Simulation summary

Formula & Theory & Remark & Intrinsic activation energy of the surface step, from the adsorbed reactant [eV] \\
\hline
surface reaction C₂H₅_ads → CH₃CH_ads + H_ads on single-crystal Mo(321) & RPBE//rev-vdW-DF2 & - & 1.06 \\
surface reaction CCO_ads → C2_ads + O_ads on single-crystal Ru(101̄5) & rev-vdW-DF2 & this method missed its lab check & 1.14 \\